[PBEsol] fergusonite LuNbO4 in C2/c, Se substituting for O (3-fold site), 1 in 16: energy of substitution = 5.45 eV
[r2SCAN] Ag5Pt5Sr2 in Pmmm, Au on the Pt site (next to 5 Ag and 3 Pt), 1 of 10 replaced: energy of substitution = 0.05 eV
[PBEsol] MoW4Nb2Ta in Pmmm, Ti on the Nb site, 1 of 8 replaced: energy of substitution = 0.00 eV
[r2SCAN+SOC] Ni2CoSb in P4/mmm, Si on the Sb site, 1 of 8 replaced: energy of substitution = -1.10 eV
[r2SCAN] Mg4IrRh3 in R-3m, Cd substituting for Mg (next to 3 Ir and 5 Rh), 1 in 16: energy of substitution = 0.93 eV
[PBEsol] Al2La3O7 in I4/mmm, Pb on the Al site, 1 of 8 replaced: energy of substitution = 7.44 eV
[optPBE-vdW] Ir4YSr in F-43m, Na on the Sr site, 1 of 4 replaced: energy of substitution = 0.85 eV
[PET-MAD-S 1.6 (machine-learned potential)] Cu4Ta5Ge4 in P-1, Nb on the Ta site (11-fold site), 1 of 10 replaced: energy of substitution = -0.28 eV
[HSE06+D3(BJ)] LiZnCl3 in Cmc21, Cu substituting for Zn, 1 in 6 (remark: doubtful: it includes the strain energy of another functional's geometry): energy of substitution = 2.34 eV
[SevenNet-0 (machine-learned potential)] Ta2Zn3O8 in C2/c, Au on the Zn site (site 2 of 2), 1 of 6 replaced: energy of substitution = 3.84 eV
[HSE06+D3(BJ)] W2SSeTe2 in P3m1, Cl substituting for S, 1 in 4: energy of substitution = 1.86 eV
[r2SCAN+D3(BJ)-ATM] Ga3P2As in P6_3mc, Hg on the Ga site (next to 1 As and 3 P), 1 of 24 replaced: energy of substitution = 1.99 eV
[HSE06+D3(BJ)] ordered Zr0.5Ti0.5Te2 in P2/m, Sn on the Te site (next to 1 Ti and 2 Zr), 1 of 16 replaced (remark: doubtful: it includes the strain energy of another functional's geometry): energy of substitution = 2.07 eV
[r2SCAN+rVV10] Sn3HfS2Se6 in P2/m, P on the S site, 1 of 4 replaced: energy of substitution = 2.20 eV
[PET-MAD-S 1.6 (machine-learned potential)] D022 TaAl3 in I4/mmm, In substituting for Al (site 2 of 2), 1 in 27: energy of substitution = 1.07 eV
[r2SCAN+D3(BJ)-ATM] GaPt5As in P4/mmm, Sn on the As site, 1 of 4 replaced: energy of substitution = 0.06 eV
[PBEsol] Ir6CrV in P-6m2, Pd on the Ir site (site 2 of 2), 1 of 18 replaced: energy of substitution = 0.68 eV
[PET-OMat-S (machine-learned potential)] CrMoWC3 in P-6, Ni on the Cr site, 1 of 6 replaced: energy of substitution = 2.19 eV
[r2SCAN] MoLa2O6 in I4_1/acd, P on the O site (4-fold site), 1 of 24 replaced: energy of substitution = 8.01 eV
[PBEsol] InCu4Pd in F-43m, Zn on the Cu site, 1 of 16 replaced: energy of substitution = -0.34 eV
[MS1] A15 triniobium aluminide in Pm-3n, Rh on the Al site, 1 of 8 replaced (remark: doubtful: it includes the strain energy of another functional's geometry): energy of substitution = -0.77 eV
[r2SCAN] HfB2 in P-3m1, Mg substituting for Hf, 1 in 18: energy of substitution = 2.77 eV
[HSE06] Yb5Cu2Cd in Fmmm, Ta substituting for Yb (3-fold site), 1 in 20 (remark: doubtful: it includes the strain energy of another functional's geometry): energy of substitution = 3.24 eV
[HSE06] Mn2CuS4 in I4_1/amd, Zn on the Mn site, 1 of 8 replaced: energy of substitution = 1.07 eV
[r2SCAN] zircon scandium vanadate, W on the Sc site, 1 of 6 replaced: energy of substitution = 6.42 eV
[r2SCAN] MgAg2SnSe4 in I-4, Pb substituting for Sn, 1 in 4: energy of substitution = 0.74 eV
[SevenNet-0 (machine-learned potential)] Ga3AlSb4 in Amm2, Sn substituting for Sb (next to 4 Ga), 1 in 16: energy of substitution = 0.39 eV
[r2SCAN+rVV10] InGaAl2O6 in R3m, Si substituting for In, 1 in 4 (remark: doubtful): energy of substitution = -0.77 eV
[HSE06] LT-PtTiGe, Re on the Ge site, 1 of 8 replaced (remark: doubtful: it includes the strain energy of another functional's geometry): energy of substitution = 5.25 eV
[vdW-DF-cx] β-K2SO4-type barium orthosilicate, Bi on the Si site, 1 of 4 replaced (remark: doubtful: it includes the strain energy of another functional's geometry): energy of substitution = 8.55 eV
[r2SCAN] RuSc6Te2 in P31m, Se on the Te site, 1 of 6 replaced: energy of substitution = -0.49 eV
[PBEsol] Ti2NbSiC4 in P3m1, Ge on the C site (next to 3 Si and 1 Ti), 1 of 16 replaced: energy of substitution = 1.45 eV